Within PBEsol, orthorhombic SrPb₂BaO₄ in Cmmm (remark: doubtful: the cell and its end members may not have kept one structure) is found to have a ΔH_mix relative to Ba₃SrO₄ (Cmmm) and Pb₃SrO₄ (Cmmm) of -35.00 meV atom⁻¹.